Computed values

bare TiN(100) versus amorphous SiO2 with 4.1 OH per nm², initial uptake of tricarbonyl(trimethylenemethane)ruthenium after the inhibitor butyl(dimethylamino)dimethylsilane (100 Pa; a full layer wherever it stays), precursor at 10 Pa by transition-state theory on rev-vdW-DF2//r2SCAN+rVV10 (no better than guessing on published processes) (remark: this method missed its lab check on sticking probabilities; first steps on ideal surfaces, not a film's selectivity; one patch of a glass that a learned potential made; the limits are for a further step that takes 1 s or no time; the reference surface relaxed to a lower form; the slab has a lower form; this approach missed its lab check on selectivity; uptake on SiO2 is rough) -> lower-bound estimate of the decadic logarithm of the uptake-rate ratio of TiN(100) to SiO2 at 150 °C 12.8, lower-bound estimate of the decadic logarithm of the uptake-rate ratio of TiN(100) to SiO2 at 250 °C 8.1, lower-bound estimate of the decadic logarithm of the uptake-rate ratio of TiN(100) to SiO2 at 350 °C 4.9, upper bound on log10(r_TiN(100)/r_SiO2) at 150 °C 23.3, upper bound on log10(r_TiN(100)/r_SiO2) at 250 °C 21.1, upper bound on log10(r_TiN(100)/r_SiO2) at 350 °C 19.6